Simulation summary

## ZnAl2Se3S in Cm
r2SCAN+D3(BJ) results
remark: doubtful: it includes the strain energy of another functional's geometry
excess enthalpy over a mechanical mixture of P-42m ZnAl2Se4 and P-42m ZnAl2S4: 5.398 meV atom⁻¹

## ZnAl2Se2S2 in P2
LDA+U results
excess enthalpy over a mechanical mixture of P-42m ZnAl2Se4 and P-42m ZnAl2S4: 6.514 meV atom⁻¹